Computed values

A Cl atom (in a molecule with no bond to the surface; bonded to 2 F) of intact adsorbed ClF3 on F-terminated m-HfO2(-111) (18.3 F nm⁻²) (θ = 0.76 nm⁻²) was studied in r2SCAN ΔSCF on r2SCAN+rVV10 geometries (remark: its lab check passed, but had no case like this; the surface is metastable, as it has a lower form; partly dissociated, with a bond stretched by over 18%; a bond of the surface opens; less sure, as electrons probably drifted into a level that the hole pulls down; a charge-transfer final state, so the main line may lie higher; functionals disagree widely), where its Cl 2p3/2 core ionization energy (relative to the vacuum level of the surface with no adsorbate, calibrated using one experimental peak) equals 212.23 eV.
the reaction Ir(C2H4)2(acac)* → Ir(CH3C(O)CC(CH3)O)(C2H4)2* + H* on Ir(111) precovered with 11.2 Al per nm² (1.61 nm² cell, acac: acetylacetonate) was studied in harmonic transition-state theory on rev-vdW-DF2 (remark: this method missed its lab check on clean surfaces' barriers; the barrier may be too high, as the path starts above the reactants' lowest state; the surface itself rearranges; the search may have missed a lower arrangement of the layer; may be too fast, as any rise to the separated fragments isn't counted), where its log10 of the reactive sticking coefficient at 300 °C equals 0.0.
a shorted capacitor of tetragonal (P4mm) PbTiO3 (001) between RuO2-ended SrRuO3(001) electrodes (17 cation planes thick, ending in PbO, cubic perovskite SrRuO3 strained to fit the film, abrupt single-domain model, with Ca in place of all the outermost cations at its top interface, polarized away from the top interface) was studied in HSE06 band edges on the r2SCAN+rVV10 line-up (remark: this method missed its lab check; sensitive to spin; a band edge is near the Fermi level in r2SCAN+rVV10, so carriers may spill into the film), where its n-type Schottky barrier with polarisation pointing away from the interface equals 2.01 eV, its Schottky barrier for electrons Φ_Bn (P toward the contact) equals 0.59 eV, its p-type SBH (polarization away from the interface) equals 0.85 eV and its depth of the valence-band maximum below the electrode Fermi level (P toward the interface) equals 2.27 eV.
Ni(iPr-dad)2 adsorbed on Ni/Si-terminated NiSi(111) precovered with 3.9 I per nm² (1.54 nm² cell, iPr-dad: 1,4-diisopropyl-1,4-diazabutadiene) was studied in RPBE//rev-vdW-DF2 (remark: the same calculation in rev-vdW-DF2 missed its lab check on clean surfaces), where its E_ads (negative if bound) equals 0.58 eV.